We ran rev-vdW-DF2 on Sc₄C₂Ge [R3m, no. 160] and found that its calculated density is 3.541 g cm⁻³, its mean nearest-neighbor separation is 2.304 Å, its unit-cell edge length a is 3.654 Å, its c is 33.64 Å and its average first-shell bond length around the Sc site is 2.289 Å.
When LuAl₂GaO₆ [R3, no. 146] is calculated with DFT-r2SCAN, the calculated density is 6.591 g cm⁻³, the mean nearest-neighbor separation is 1.918 Å, the unit-cell edge length a is 5.030 Å, the c is 13.62 Å and the avg. NN distance at the Lu site (6 neighbors) is 2.230 Å.
We ran DFT-r2SCAN on Hf2ZrGeO8 [P2] and found that its calculated density is 6.863 g cm⁻³, its mean nearest-neighbor separation is 1.971 Å, its unit-cell edge length a is 5.515 Å, its b lattice parameter is 5.525 Å, its c is 5.836 Å and its β angle of the conventional unit cell is 118.0 °.
When Ti₃MoSi₈ [C222, no. 21] is calculated with DFT-PBEsol, the calculated density is 4.703 g cm⁻³, the mean nearest-neighbor separation is 2.513 Å, the unit-cell edge length a is 8.156 Å, the b lattice parameter is 8.511 Å, the c is 4.722 Å and the avg. NN distance at the Mo site (10 neighbors) is 2.656 Å.
We ran DFT-PBEsol on TaSi2 [I4/mmm] and found that its calculated density is 9.125 g cm⁻³, its mean nearest-neighbor separation is 2.665 Å, its unit-cell edge length a is 3.253 Å, its c is 8.154 Å and its avg. NN distance at the Ta site (10 neighbors) is 2.684 Å. Experimentally, TaSi2 (P6222) has a density of 9.14 g/cm³ (given as specific gravity).
When W₂TiVSe₈ [Cmm2, no. 35] is calculated with DFT-r2SCAN, the calculated density is 6.978 g cm⁻³, the mean nearest-neighbor separation is 2.450 Å, the unit-cell edge length a is 8.671 Å, the b lattice parameter is 8.720 Å, the c is 6.913 Å and the avg. NN distance at the Se site (3 neighbors) is 2.515 Å.
We ran DFT-PBE on SnSe₂ [P6₂22, no. 180] and found that its calculated density is 3.543 g cm⁻³, its mean nearest-neighbor separation is 2.586 Å, its unit-cell edge length a is 7.483 Å, its c is 8.021 Å and its avg. NN distance at the Se site (2 neighbors) is 2.586 Å. Experimentally, SnSe2 (trigonal, P-3m1) has a density of 6.01 g/cm³.
When LiSbTe2 [Fd-3m] is calculated with DFT-PBEsol, the calculated density is 5.828 g cm⁻³, the mean nearest-neighbor separation is 2.993 Å and the unit-cell edge length a is 12.05 Å.
We ran DFT-r2SCAN on rock-salt AgCl [Fm-3m] and found that its calculated density is 5.595 g cm⁻³, its mean nearest-neighbor separation is 2.771 Å, its unit-cell edge length a is 5.541 Å and its minimum distance from Ag to any other atom is 2.771 Å. Experimentally, it has a density of 5.56 g/cm³ (cerargyrite, given as specific gravity) and a = 5.545 Å (rock salt, 293 K).
When TaW₂MoS₈ [Pmm2, no. 25] is calculated with PBE+D3(BJ), the calculated density is 7.063 g cm⁻³, the mean nearest-neighbor separation is 2.412 Å, the unit-cell edge length a is 3.192 Å, the b lattice parameter is 11.99 Å, the c is 5.534 Å and the avg. NN distance at the Ta site (6 neighbors) is 2.440 Å.
We ran DFT-PBEsol on ScTaO₂S₂ [R-3m, no. 166] and found that its calculated density is 6.165 g cm⁻³, its mean nearest-neighbor separation is 2.220 Å, its unit-cell edge length a is 4.409 Å, its c is 15.46 Å and its avg. NN distance at the Sc site (8 neighbors) is 2.589 Å.
We ran DFT-PBEsol on TiSi₃C₄ [P3m1, no. 156] and found that its calculated density is 3.408 g cm⁻³, its mean nearest-neighbor separation is 1.901 Å, its unit-cell edge length a is 3.135 Å, its c is 10.31 Å and its avg. NN distance at the Ti site (4 neighbors) is 1.992 Å.
When HfS₂ [P6₃mc, no. 186] is calculated with PBE+D3(BJ), the calculated density is 6.140 g cm⁻³, the mean nearest-neighbor separation is 2.542 Å, the unit-cell edge length a is 3.609 Å, the c is 11.63 Å and the minimum distance from Hf to any other atom is 2.541 Å. As measured, HfS2 (hexagonal, P-3m1) has a density of 6 g/cm³.
When PdNi₆AgIn₄ [Pmm2, no. 25] is calculated with DFT-PBE, the calculated density is 8.357 g cm⁻³, the mean nearest-neighbor separation is 2.569 Å, the unit-cell edge length a is 4.432 Å, the b lattice parameter is 5.185 Å, the c is 8.868 Å and the avg. NN distance at the Ag site (9 neighbors) is 2.717 Å.
We ran DFT-PBEsol on CoPtNi6 [P4/mmm] and found that its calculated density is 11.38 g cm⁻³, its mean nearest-neighbor separation is 2.455 Å, its unit-cell edge length a is 3.543 Å, its c is 7.044 Å and its avg. NN distance at the Co site (12 neighbors) is 2.461 Å.
We ran DFT-PBE on Pb2CaCl6 [I4/mmm] and found that its calculated density is 4.024 g cm⁻³, its mean nearest-neighbor separation is 2.791 Å, its unit-cell edge length a is 5.569 Å, its c is 17.76 Å and its avg. NN distance at the Pb site (4 neighbors) is 2.904 Å.
We ran DFT-PBE on hcp Rh (remark: doubtful) and found that its calculated density is 12.13 g cm⁻³. In the lab, Rh (cubic, Fm-3m) shows a density of 12.4 g/cm³.
We ran DFT-r2SCAN on Cu₄SnAs₄ [P-43m, no. 215] and found that its calculated density is 6.056 g cm⁻³, its mean nearest-neighbor separation is 2.405 Å, its unit-cell edge length a is 5.692 Å and its avg. NN distance at the As site (5 neighbors) is 2.444 Å.
We ran DFT-PBEsol on Cr₄AlN₃ [P6₃/mmc, no. 194] and found that its calculated density is 5.955 g cm⁻³, its mean nearest-neighbor separation is 2.061 Å, its unit-cell edge length a is 2.837 Å, its c is 22.17 Å and its average first-shell bond length around the Cr site is 1.999 Å.
When Mo₆CoPt [Pm-3, no. 200] is calculated with DFT-PBEsol, the calculated density is 11.70 g cm⁻³, the mean nearest-neighbor separation is 2.484 Å, the unit-cell edge length a is 4.902 Å and the avg. NN distance at the Co site (12 neighbors) is 2.729 Å.
When ordered Mg₀.₅Zn₀.₅SiO₃ [R3, no. 146] is calculated with DFT (LDA), the calculated density is 4.616 g cm⁻³, the mean nearest-neighbor separation is 1.806 Å, the unit-cell edge length a is 4.721 Å, the c is 13.52 Å and the avg. NN distance at the Si site (6 neighbors) is 1.792 Å.
We ran DFT-PBE on LiPdCu [Imma, no. 74] and found that its calculated density is 6.373 g cm⁻³, its mean nearest-neighbor separation is 2.627 Å, its unit-cell edge length a is 4.860 Å, its c is 7.073 Å and its avg. NN distance at the Pd site (12 neighbors) is 2.755 Å.
We ran DFT-PBEsol on Na2O6BrCl [Cm] and found that its calculated density is 2.650 g cm⁻³, its mean nearest-neighbor separation is 1.744 Å, its unit-cell edge length a is 6.218 Å, its b lattice parameter is 5.975 Å, its c is 9.076 Å and its β angle of the conventional unit cell is 107.0 °.
We ran rev-vdW-DF2 on MgGe₂O₃ [P4mm, no. 99] and found that its calculated density is 3.954 g cm⁻³, its mean nearest-neighbor separation is 2.024 Å, its unit-cell edge length a is 3.732 Å, its c is 13.12 Å and its avg. NN distance at the Ge site (4 neighbors) is 2.104 Å.
We ran DFT-PBE on CaMgF2I2 [R-3m] and found that its calculated density is 2.912 g cm⁻³, its mean nearest-neighbor separation is 2.360 Å, its unit-cell edge length a is 5.829 Å, its c is 20.70 Å and its avg. NN distance at the Mg site (2 neighbors) is 2.589 Å.
We ran DFT-PBE on C15 NbCr₂ (+2% (001) biaxial strain) and found that its calculated density is 7.722 g cm⁻³, its mean nearest-neighbor separation is 2.573 Å, its shortest Cr–neighbor distance in the first coordination shell is 2.447 Å, its largest Cr–ligand distance in the first coordination shell is 2.503 Å and its strain perpendicular to the (001) plane is -2.626 %. In experiments on unstrained NbCr2 (C15, Fd-3m), the density is 7.7 g/cm³ (298 K).
We ran DFT-PBEsol on AlCu₃ [Pmm2, no. 25] and found that its calculated density is 7.475 g cm⁻³, its mean nearest-neighbor separation is 2.525 Å, its unit-cell edge length a is 2.748 Å, its b lattice parameter is 4.128 Å, its c is 4.262 Å and its avg. NN distance at the Al site (12 neighbors) is 2.585 Å.
When GeTiO4 [P-3m1] (P-3m1 order with 62% unlike pairs) is calculated with DFT-PBEsol, the calculated density is 2.263 g cm⁻³, the mean nearest-neighbor separation is 1.752 Å, the unit-cell edge length a is 5.739 Å and the c is 18.98 Å.
When P₂OSe₂ [P4/nmm, no. 129] is calculated with PBE+D3(BJ), the calculated density is 4.768 g cm⁻³, the mean nearest-neighbor separation is 2.240 Å, the unit-cell edge length a is 3.533 Å, the c is 13.16 Å and the average first-shell bond length around the P site is 2.297 Å.
We ran DFT (LDA) on ScGa2N3 [P3m1] and found that its calculated density is 5.246 g cm⁻³, its mean nearest-neighbor separation is 1.959 Å, its unit-cell edge length a is 3.240 Å, its c is 15.76 Å and its avg. NN distance at the Sc site (4 neighbors) is 2.030 Å.
When cubic BaF2 [Fm-3m] is calculated with DFT-PBE, the calculated density is 4.720 g cm⁻³, the mean nearest-neighbor separation is 2.716 Å, the unit-cell edge length a is 6.272 Å and the avg. NN distance at the F site (4 neighbors) is 2.716 Å. Experiment gives it a density of 4.89 g/cm³ (printed as specific gravity) and a = 6.2 Å (298 K).
When ordered KCd₀.₅Zn₀.₅Sb [P-6m2, no. 187] is calculated with DFT-PBEsol, the calculated density is 4.280 g cm⁻³, the mean nearest-neighbor separation is 3.029 Å, the unit-cell edge length a is 4.660 Å, the c is 10.31 Å and the avg. NN distance at the Sb site (3 neighbors) is 2.690 Å.